DFT results

formula	case	method	remark	result
amorphous InGaZnO4 (cooled at 270 K/ps)	O atom (bonded to 3 In; 3.35 Å from the defect) at interstitial H (charge -1; as a hydroxyl; nearest metals Ga at 2.3 Å, Ga at 2.8 Å, In at 3.3 Å, In at 3.3 Å and In at 3.6 Å)	HSE06 on r2SCAN geometries	such values missed their lab check; a learned potential made the glass; metals trap two of the electrons, and in HSE06 such forms are almost never as stable as charge +1	C_Q(¹⁷O) 4.85 MHz
SiOCH, modeled as methylated amorphous SiO₂ with 2.8 Si-CH₃ and 1.4 OH per nm²	reaction O-H* + Ru(tmm)(CO)3 → O-Ru(CO)3(tmm·H)* (Ru(tmm)(CO)3 = tricarbonyl(trimethylenemethane)ruthenium), 1.45 nm² cell	rev-vdW-DF2//r2SCAN+rVV10	r2SCAN+rVV10 missed its lab check on barriers; one patch of a glass that a learned potential made; the saddle may be that of another motion; the slab may have a lower form	ETS − EIS, with the adsorbed state as initial state (IS) 1.01 eV; ETS relative to the separated reactants 0.47 eV
isolated slab with 6 metal-atom layers built from bulk antipolar Pbca HfO₂ in the (100) orientation	indexed on a 10.0 × 5.2 × 5.0 Å cell, with 2 NH3 taken up on each face per 26 Å² cell	one-shot HSE06 on r2SCAN+rVV10 orbitals and geometries	this method missed its lab check; sensitive to the arrangement of H; the k-mesh can miss a band edge	ionisation energy from the bulk band edge (mean of both faces) 6.16 eV
clean ruthenium (0001) surface	reaction RuCpEt(CO)2 → Ru(C5H5)Et(CO)* + CO* (RuCpEt(CO)2 = dicarbonyl(cyclopentadienyl)(ethyl)ruthenium) at a full inhibitor layer of acetylacetone (enol) (bound by Hacac → C5H7O2* + ½ H2; 2.5 per nm²), less one molecule per cell,, 1.57 nm² cell, gas at 10 Pa	transition-state theory on optB88-vdW//r2SCAN+rVV10	not checked against measurements; from a constrained structure, not a true saddle; the product can fall back, so it assumes a further step that takes 1 s; the top may be a constrained point on the way into the layer; with estimated vibrations	log10 of net reaction events per site per second at 150 °C, disregarding competing reactions -1.5; log10 of net reaction events per site per second at 250 °C, disregarding competing reactions -4.1; log10 of net reaction events per site per second at 350 °C, disregarding competing reactions -5.8